Task: estimate the r2SCAN result for an O atom (bonded to 1 In, 2 Ga and 1 Zn; 2.91 Å from the defect) at an O vacancy (charge 0; the missing O was bonded to 2 In, 1 Ga and 1 Zn; nearest metals Ga at 1.5 Å, Zn at 1.8 Å, In at 2.0 Å, In at 2.5 Å and Zn at 3.3 Å) in amorphous InGaZnO4 (cooled at 3 K/ps) (remark: not checked against measurements; a learned potential made the glass; with the core hole its sign may differ).
Answer: initial-state O 1s binding-energy shift (relative to its element's mean in the defect-free film) 0.66 eV and initial-state O 1s binding-energy shift (relative to the same atom without the defect) 0.02 eV

Q: What does r2SCAN give for an O atom (bonded to 3 In; 3.45 Å from the defect) at an O vacancy (charge 0; the missing O was bonded to 2 In, 1 Ga and 1 Zn; nearest metals In at 1.7 Å, Zn at 1.9 Å, In at 2.5 Å, Ga at 2.6 Å and Zn at 3.5 Å) in amorphous mixed oxide of indium, gallium and zinc in the atomic proportions 4:2:3 (remark: not checked against measurements; a learned potential made the glass; it may ionize in a larger cell; with the core hole its sign may differ)?
A: The initial-state O 1s binding-energy shift (relative to its element's mean in the defect-free film) is -0.66 eV and the initial-state O 1s binding-energy shift (relative to the same atom without the defect) is -0.29 eV.

Q: What does r2SCAN give for an O atom (bonded to 3 Ga; 3.09 Å from the defect) at interstitial H (charge +1; as a hydroxyl; nearest metals Ga at 2.5 Å, Ga at 2.6 Å, Ga at 2.6 Å, Ga at 3.2 Å and Ga at 3.3 Å) in Ga₂O₃ with an amorphous structure (remark: not checked against measurements; a learned potential made the glass; without the cell's charged background, about 0.2 eV higher per unit of positive charge; with the core hole its sign may differ)?
A: The initial-state O 1s binding-energy shift (relative to its element's mean in the defect-free film) is -0.02 eV and the initial-state O 1s binding-energy shift (relative to the same atom without the defect) is 0.08 eV.

Task: estimate the r2SCAN result for an O atom (bonded to 1 In, 1 Ga and 2 Zn; 3.54 Å from the defect) at an O vacancy holding one H (charge +1; as H on metal; the missing O was bonded to 2 In and 2 Zn; nearest metals Zn at 2.0 Å, In at 2.2 Å, Zn at 2.2 Å, In at 2.3 Å and Ga at 3.7 Å) in amorphous mixed oxide of indium, gallium and zinc in the atomic proportions 5:1:6 (remark: not checked against measurements; a learned potential made the glass; without the cell's charged background, about 0.2 eV higher per unit of positive charge; with the core hole its sign may differ).
Answer: initial-state O 1s binding-energy shift (relative to its element's mean in the defect-free film) 0.39 eV and initial-state O 1s binding-energy shift (relative to the same atom without the defect) 0.07 eV

Task: estimate the r2SCAN result for an O atom (bonded to 1 In and 3 Zn; 3.58 Å from the defect) at interstitial H (charge -1; as H on metal; nearest metals Zn at 1.7 Å, In at 1.9 Å, Zn at 2.3 Å, Zn at 2.9 Å and Ga at 3.1 Å) in amorphous mixed oxide of indium, gallium and zinc in the atomic proportions 1:1:2 (remark: not checked against measurements; a learned potential made the glass; usually not the lowest form at this charge; includes a lasting rearrangement of the glass; without the cell's charged background, about 0.2 eV higher per unit of positive charge; with the core hole its sign may differ).
Answer: initial-state O 1s binding-energy shift (relative to its element's mean in the defect-free film) -0.32 eV and initial-state O 1s binding-energy shift (relative to the same atom without the defect) 0.11 eV

Task: estimate the r2SCAN result for an O atom (bonded to 1 In and 2 Ga; 2.94 Å from the defect) at an O vacancy holding one H (charge +1; as H on metal; the missing O was bonded to 3 Ga; nearest metals Ga at 1.8 Å, Ga at 2.0 Å, Ga at 2.1 Å, Ga at 2.8 Å and Ga at 3.4 Å) in amorphous In-Ga-Zn oxide (In:Ga:Zn = 1:4:1) (remark: not checked against measurements; a learned potential made the glass; without the cell's charged background, about 0.2 eV higher per unit of positive charge; with the core hole its sign may differ).
Answer: initial-state O 1s binding-energy shift (relative to its element's mean in the defect-free film) 0.11 eV and initial-state O 1s binding-energy shift (relative to the same atom without the defect) 0.19 eV

Q: What does r2SCAN give for an O atom (bonded to 2 Ga and 1 Zn; 2.89 Å from the defect) at an O vacancy holding two H (charge 0; as two H on metals; the missing O was bonded to 1 Ga and 3 Zn; nearest metals Zn at 2.0 Å, Zn at 2.1 Å, Ga at 2.6 Å, Zn at 2.8 Å and Zn at 3.3 Å) in amorphous In-Ga-Zn oxide (In:Ga:Zn = 1:3:6) (remark: not checked against measurements; a learned potential made the glass; with the core hole its sign may differ)?
A: The initial-state O 1s binding-energy shift (relative to its element's mean in the defect-free film) is 0.26 eV and the initial-state O 1s binding-energy shift (relative to the same atom without the defect) is 0.25 eV.

Task: estimate the r2SCAN result for an O atom (neighbours Ga at 1.84 Å (which has 4 O), Ga at 1.84 Å (4 O), Zn at 2.05 Å (4 O); 2.13 Å from the defect) at an O vacancy (charge +2; the missing O was bonded to 1 Ga and 2 Zn; nearest metals Ga at 1.9 Å, Zn at 2.9 Å, Ga at 2.9 Å, Zn at 3.0 Å and Zn at 3.1 Å) in gallium zinc oxide (amorphous, 2 Ga per 1 Zn) (remark: not checked against measurements; a learned potential made the glass; without the cell's charged background, about 0.2 eV higher per unit of positive charge; with the core hole its sign may differ).
Answer: initial-state O 1s binding-energy shift (relative to its element's mean in the defect-free film) 0.28 eV and initial-state O 1s binding-energy shift (relative to the same atom without the defect) -0.48 eV

Task: estimate the r2SCAN result for an O atom (bonded to 4 Zn; 3.54 Å from the defect) at an O vacancy holding two H (charge +2; as one H on metal and a hydroxyl; the missing O was bonded to 2 Ga and 1 Zn; nearest metals Ga at 1.4 Å, Zn at 1.9 Å, Ga at 2.3 Å, Zn at 3.6 Å and Zn at 3.6 Å) in amorphous Ga-Zn oxide (Ga:Zn = 1:5) (remark: not checked against measurements; a learned potential made the glass; includes a lasting rearrangement of the glass; without the cell's charged background, about 0.2 eV higher per unit of positive charge; with the core hole its sign may differ).
Answer: initial-state O 1s binding-energy shift (relative to its element's mean in the defect-free film) 0.34 eV and initial-state O 1s binding-energy shift (relative to the same atom without the defect) 0.02 eV

Q: What does r2SCAN give for an O atom (bonded to 4 In; 3.74 Å from the defect) at an O vacancy (charge 0; the missing O was bonded to 3 In; nearest metals In at 1.4 Å, In at 2.1 Å, In at 2.4 Å, In at 3.3 Å and In at 3.3 Å) in indium zinc oxide (amorphous, 2 In per 1 Zn) (remark: not checked against measurements; a learned potential made the glass; with the core hole its sign may differ)?
A: The initial-state O 1s binding-energy shift (relative to its element's mean in the defect-free film) is 0.14 eV and the initial-state O 1s binding-energy shift (relative to the same atom without the defect) is 0.14 eV.

Q: What does r2SCAN give for an O atom (bonded to 4 In; to 3 In without the defect; 3.46 Å from the defect) at an O vacancy (charge +2; the missing O was bonded to 4 In; nearest metals In at 2.1 Å, In at 2.2 Å, In at 2.3 Å, In at 2.7 Å and In at 3.5 Å) in In₂O₃ with an amorphous structure (remark: not checked against measurements; a learned potential made the glass; the structure isn't a minimum in HSE06; includes a lasting rearrangement of the glass; without the cell's charged background, about 0.2 eV higher per unit of positive charge; with the core hole its sign may differ)?
A: The initial-state O 1s binding-energy shift (relative to its element's mean in the defect-free film) is -0.05 eV and the initial-state O 1s binding-energy shift (relative to the same atom without the defect) is 0.48 eV.

Task: estimate the r2SCAN result for an O atom (bonded to 2 In, 1 Ga and 1 Zn; to 2 In and 1 Ga without the defect; 1.72 Å from the defect) at interstitial H (charge -1; as a hydroxyl; nearest metals Ga at 2.3 Å, In at 2.4 Å, In at 2.6 Å, Zn at 2.7 Å and In at 2.9 Å) in amorphous In-Ga-Zn oxide (In:Ga:Zn = 2:1:2) (remark: not checked against measurements; a learned potential made the glass; metals trap two of the electrons, and in HSE06 such forms are almost never as stable as charge +1; without the cell's charged background, about 0.2 eV higher per unit of positive charge; with the core hole its sign may differ).
Answer: initial-state O 1s binding-energy shift (relative to its element's mean in the defect-free film) -0.20 eV and initial-state O 1s binding-energy shift (relative to the same atom without the defect) -0.70 eV